{"formula": "gaseous AlMe2(NEtMe)", "case": "name: (ethylmethylamido)dimethylaluminium", "xc": "ωB97M-V//ωB97X-D3(BJ)", "vertical ionization potential [eV]": 8.07}
{"formula": "gaseous TaCl4", "case": "name: tantalum tetrachloride", "xc": "r2SCAN-D4//ωB97X-D3(BJ)", "remark": "not checked against measurements", "vertical ionization potential [eV]": 7.49, "IE_ad [eV]": 7.02, "vertical electron affinity [eV]": 1.47}